Computed values

When a neutral Ta monovacancy (site 4 of 4) in cubic Ta15Ru (space group Pm-3m, no. 221) (32-atom cell, Ru-rich growth conditions) is calculated with PBEsol, the ΔEf is 3.20 eV. When tetragonal Ag7Al (space group P4/mmm, no. 123) is calculated with r²SCAN, the unit-cell parameter a is 4.109 angstrom and the cell length c is 8.045 angstrom. When a neutral Mg interstitial in SrMg4La (space group F-43m) (24-atom cell) is calculated with PBEsol, the N(E) within ~0.4 eV of EF is 0.809 states/eV per atom. When hexagonal NbAuSe2 (space group P63/mmc, no. 194) is calculated with r²SCAN, the formation energy from the elements is -0.69 eV atom⁻¹. We ran vdW-DF-C09 on an orthorhombic CrRh(100) slab (space group Cmmm, no. 65) (film 8.6 angstroms in thickness) (remark: doubtful: it includes the strain energy of another functional's geometry) and found that its surface energy is 3.48 J/m^2. When trigonal Cu2Al (space group P-3m1, no. 164) is calculated with r²SCAN+D3(BJ)-ATM, the N(E) within ~0.2 eV of EF is 0.213 states/eV per atom. When orthorhombic In3GeO6 (space group Cmc21, no. 36) is calculated with HSE06, the N(E) within ~0.4 eV of EF is 0.093 states/eV per atom. We ran r²SCAN+rVV10 on a hexagonal YCuPb(10-10) slab (space group P63mc, no. 186) (film 7.9 angstroms in thickness) and found that its workfunction is 4.43 eV. When Pb incorporated on the Ta sublattice (site 2 of 3) in trigonal ordered Ta1.5Nb1.5WC2 (space group P3m1, no. 156) (1/12 substitution) is calculated with SCAN+rVV10, the N(E) within ~0.4 eV of EF is 0.356 states/eV per atom. We ran MS-PBEl on Pd incorporated on the Fe sublattice (site 4 of 4) in cubic Fe13Ge3 (space group Pm-3m, no. 221) (dopant: Pd, 7.69%) and found that its N(E) within ~0.4 eV of EF is 0.684 states/eV per atom, its spin polarization near EF is -30.46 %, its net μ_spin per cell is 28.98 μ_B and its maximum local spin moment is 2.748 μ_B. We ran PBEsol on a (11-20) film of V2IrC (about 7 Å thick (on the ordered crystal's own axes), with Cu for the outermost Ir) and found that its workfunction is 3.97 eV. When S substituting for F in Fr2NaRhF6 (space group Fm-3m) (1 in 18) is calculated with HISS, the computed energy gap between occupied and unoccupied states is 0.000 eV. When a neutral vanadium-on-Mo antisite (site 1 of 4) in monoclinic V3Mo5N8 (space group P2/m, no. 10) (32-atom host supercell, chemical potentials taken from the elemental phases) is calculated with BLYP (remark: doubtful: it includes the strain energy of another functional's geometry), the ΔEf is -1.77 eV. We ran PET-OMAD-S (machine-learned potential) on rhombohedral Ru2Ir2CuAl3 (space group R-3m, no. 166) and found that its shear modulus (VRH average) is 103.2 GPa, its E_VRH is 267.8 GPa, its single-crystal elastic constant C11 is 380.7 GPa, its single-crystal elastic constant C12 is 151.2 GPa, its single-crystal elastic constant C13 is 130.0 GPa and its single-crystal elastic constant C33 is 395.5 GPa. We ran MACE-MPA-0 (machine-learned potential) on orthorhombic Mo2WPt6Ni3 (space group Cmmm, no. 65) and found that its bulk modulus is 236 GPa. We ran LAK on orthorhombic NbSn2 (space group Fddd, no. 70) and found that its N(E) within ~0.4 eV of EF is 0.473 states/eV per atom. When a neutral Al-on-Ca antisite in tetragonal CaScPt2Al (space group I-4m2, no. 119) (25-atom host supercell, chemical potentials taken from the elemental phases) is calculated with r²SCAN, the ΔEf is 1.62 eV. We ran r²SCAN on Y3ScSi6Ge6 (space group Cm) and found that its shear sound speed (polycrystalline) is 3.559 km/s and its Debye temperature from elastic wave velocities is 436.6 K. We ran r²SCAN on Pd incorporated on the Ta sublattice in double perovskite strontium aluminum tantalate (1/4 substitution) and found that its unit-cell parameter a is 7.779 angstrom, its average nearest-neighbor distance at the 6-coordinate dopant site is 1.984 angstrom and its per-atom volume change ΔV/V0 is -0.574 %. We ran r²SCAN+SOC on trigonal SnGe5 (space group P-3m1, no. 164) (remark: doubtful) and found that its N(E) within ~0.4 eV of EF is 0.106 states/eV per atom. We ran r²SCAN on a rhombohedral Ga5N2As2Sb(11-20) slab (space group R3m, no. 160) (film 3.7 angstroms in thickness) and found that its electron affinity (EA) is 3.57 eV. We ran LDA on cubic CeSn3S8 (space group Pm-3m, no. 221) and found that its computed energy gap is 0.00 eV. We ran r²SCAN+rVV10 on a neutral Te-on-Sn antisite in monoclinic AgCuSnTe3 (space group P21/m, no. 11) (24 atoms per supercell) and found that its N(E) within ~0.4 eV of EF is 0.474 states/eV per atom. When Zn incorporated on the Cd sublattice in orthorhombic BaCdS2 (space group Pnma, no. 62) (1/8 substitution) is calculated with HISS (remark: doubtful: this method may have relaxed the cell to another structure than the given one), the computed widest gap in the density of states around EF is 3.284 eV and the computed energy gap between occupied and unoccupied states is 3.284 eV.